Calculated properties

According to rev-vdW-DF2, interstitial hydrogen just below the iridium (111) surface (most favorable subsurface site in the top 2.15 Å for the most weakly adsorbed atom at a coverage of 10.3 H atoms per nm² (6 per supercell), the rest left on the surface) (remark: metastable, as a structure with another adatom moved lies lower) has a z(H) − z(top atoms of clean surface) of -1.22 Å, a nearest H–Ir separation of 1.66 Å, a shortest distance from this hydrogen atom to another hydrogen atom of the layer of 2.85 Å and a Bader charge on H of -0.04 e.